Simulation summary

At the LAK on r²SCAN geometries level, a Zn atom (bonded to 4 O; 2.74 Å from the defect) at an O vacancy holding two H (charge 0; as two H on metals; the missing O was bonded to 3 Ga; nearest metals Ga at 1.6 Å, Ga at 2.1 Å, Ga at 2.8 Å, Ga at 2.9 Å and Zn at 3.3 Å) in amorphous phase of InGaZnO4 (3 K/ps quench) (remark: such values missed their lab check; a learned potential made the glass; includes a lasting rearrangement of the glass) shows a ⁶⁷Zn quadrupole coupling C_Q (eQV_zz/h) of 12.5 MHz.